Crystal & Space group & System & Theory & Remark & Hole effective mass mh* harmonically averaged over directions [m0] \\
\hline
PF3 & Ama2 & under 2 GPa pressure & rev-vdW-DF2 & doubtful & 6.156 \\
Cs2Te3 & Cmc2_1 & uniaxial [100] strain of +2% & SCAN & - & 1.329 \\
Mg2HgZnTe4 & Pm & - & GGA-PBEsol & - & 0.151 \\
SbAlO3 & Cm & on the lattice of SbGaO3 & r²SCAN & doubtful: two programs disagree under PBEsol & 1.477 \\
C17H22B10 & P-1 & under 0.5 GPa pressure & DFT-LDA & doubtful & 3.800 \\
Y2SnTe4 & Cm & - & r²SCAN & - & 0.873 \\
Ag2CdS2 & P21/c & - & r²SCAN & doubtful & 0.248 \\
Bi2YS4Cl & C2/m & - & LAK & - & 0.903 \\